Computed values

At the DD-r2SCANH with spin-orbit coupling level, Y3CHSe2 (space group P6_3/mmc) shows a difference between the lowest direct and fundamental band gaps (E_dir − E_g) in DD-r2SCANH of 0.20 eV.
At the DFT-r2SCAN level, vacancy-ordered double perovskite Cs2PdI6 shows a clamped-ion permittivity ε_∞ computed with the r2SCAN functional of 6.48.
At the DFT-HSE06 level, NaLuO2 (space group R3m) shows a V/N of 13.3 Å³ per atom.
According to DFT-r2SCAN, PrMnCo4 (space group P-6m2) (remark: 4f moments left out) has a maximum on-site magnetic moment of 3.33 Bohr magnetons, a net magnetization of 1.23 T, a magnitude of the spin polarization at the Fermi level of 47 % and a FM stabilisation energy against the most favourable competing order of 77 meV per magnetic atom.
At the DFT-r2SCAN level, Sr4ZrRu3O12 (space group P21/c) shows a V/N of 12.6 Å³ per atom.
According to r2SCAN+rVV10, Tl2PbSnSe4 (space group C2) has a V/N of 29.2 Å³ per atom.
At the DFT-HSE06 level, Y3AsTe2Cl2 (space group Cmmm) shows a computed VBM–CBM gap of 0.87 eV.
According to DFT-r2SCAN, LiNpCu2P2 (space group P-3m1) has a bulk elastic modulus of 94 GPa.
At the r2SCANh level, NaLiZnCl4 (space group I-4) shows a V/N of 24.4 Å³ per atom.
According to r2SCAN+U+rVV10, CoI2 (space group Pnnm) has a net magnetic moment μ of 0.00 μB per atom.
According to B3LYP, iron(II) oxide (space group C2/c) has a computed VBM–CBM gap of 2.45 eV.
At the r2SCAN+rVV10 level, AcAuSn (space group P6_3mc) shows a computed VBM–CBM gap of 0.00 eV.
According to DFT-r2SCAN, LiCr2F6 (space group P4_2/mnm) has a net magnetic moment μ of 0.78 μB per atom.
At the r2SCAN+rVV10 level, Cr3TeBr6Cl (space group P3m1) (remark: the magnetic order is undecided) shows a net magnetic moment μ of 0.82 μB per atom.
At the r2SCAN+rVV10 level, CsLi2Cl3 (space group P-4m2) shows a formation energy from the elements of -2.17 eV atom⁻¹.
According to PBEsol+DMFT at 600 K, Ba2FeO4 (space group P2_1/c) (double counting: following, kelvin: 600) has a proportion of states on the magnetic ions at that gap's poorer edge of 41 %.